Simulation summary

Formula, Space group, Theory, Theoretical band-gap energy [eV], experiment
Cu8O40TaTi15, P1, HSE06 hybrid DFT, 1.46, -
CrVO4-type indium orthophosphate, Cmcm, HSEsol, 4.58, band gap 4.5 eV (orthorhombic)